{"compound": "adsorbate-free (111) surface of CoSi2 with Si/Co/Si as its top three atomic layers", "system": "Cl atom (bonded to Si and Co of the surface) of reacted SiH2Cl2 (split into ClH2Si (on Co and Si) and Cl (on Co and Si)), adsorbed at a surface density of 0.91 × 10¹⁴ per cm²", "method": "PBEsol ΔSCF on r²SCAN+rVV10 geometries", "remark": "not checked against measurements; other products may be lower", "Cl 2p3/2 core-electron binding energy shift (ΔCEBE) relative to Cl bound to Si in an isolated SiH2Cl2 molecule once the adsorbate-free substrate's work function is added [eV]": -2.39}
{"compound": "F-terminated monoclinic HfO2(001) (7.6 bridging F/nm²)", "system": "Cl atom (bonded to Hf; one of 2 alike) of intact adsorbed HfCl4, adsorbed at a surface density of 0.95 × 10¹⁴ per cm²", "method": "r²SCAN ΔSCF on r²SCAN+rVV10 geometries", "remark": "not checked against measurements; one of several forms of this termination; the surface is metastable, as it has a lower form", "Cl 2p3/2 CLS vs. Hf-bonded Cl in gas-phase HfCl4 [eV]": -1.87, "initial-state component of the Cl 2p3/2 binding energy shift with respect to Cl bound to Hf in gaseous HfCl4 [eV]": -0.89, "core-hole screening part of the Cl 2p3/2 CLS relative to Cl bonded to Hf in an isolated HfCl4 molecule [eV]": -0.98}
{"compound": "α-cristobalite SiO2(101) with 4.9 single silanols per nm²", "system": "Cl atom (in Cl4HMoO; bonded to Mo; one of 4 alike) of the adsorbed product of the step O-H* + MoOCl4 → O-MoCl4(OH)*, coverage 0.61 per nm²", "method": "HSE06 ΔSCF on r²SCAN+rVV10 geometries", "remark": "not checked against measurements; the product may have lower forms", "Cl 2p3/2 CLS vs. Mo-bonded Cl in gas-phase MoOCl4 [eV]": -1.21}
{"compound": "clean (110) surface of RuAl", "system": "Cl atom (bonded to H, and to Ru of the surface) of intact adsorbed HCl, adsorbed at a surface density of 1.00 × 10¹⁴ per cm²", "method": "RPBE ΔSCF on r²SCAN+rVV10 geometries", "remark": "not checked against measurements; at best metastable, as a reacted form is lower", "Cl 2p3/2 core-electron binding energy shift (ΔCEBE) relative to Cl bound to H in an isolated HCl molecule once the adsorbate-free substrate's work function is added [eV]": -2.17}